First-principles data

DFT-r2SCAN run on MoSi2 (I4/mmm), V migration by the vacancy mechanism, on Mo's site, paired with a vacancy of Mo (remark: this method missed its lab check; may not be converged with the cell's size; an upper bound) finished: activation energy for diffusion with a frozen-in vacancy concentration = 6.32 eV
RPBE on r2SCAN geometries run on Nb4N3 (I4/mmm), Zr migration by the vacancy mechanism, on Nb's site, paired with a vacancy of Nb (remark: the same calculation in r2SCAN missed its lab check) finished: activation energy for diffusion with a frozen-in vacancy concentration = 3.71 eV
PBEsol on r2SCAN geometries run on cubic AlOs (Pm-3m), vacancy-mediated Rh diffusion, Al-site substitutional–vacancy pair, vacancy also on the Al site (remark: the same calculation in r2SCAN missed its lab check; a lower, disordered structure isn't counted; an upper bound) finished: activation energy for diffusion with a frozen-in vacancy concentration = 3.63 eV
DFT-r2SCAN run on cubic Al2Au (Fm-3m), vacancy-mediated Mg diffusion, Al-site substitutional–vacancy pair, vacancy also on the Al site (remark: this method missed its lab check) finished: activation energy for diffusion with a frozen-in vacancy concentration = 1.06 eV